First-principles data

- interstitial B in the subsurface region of the Ni-terminated δ-Ni2Si (100) surface, axes b < a < c, 1.9 B atoms/nm², most stable site up to 2.15 Å deep: rev-vdW-DF2 (remark: this method missed its lab check on pure metals) relative energy (on-surface boron taken as zero) -0.55 eV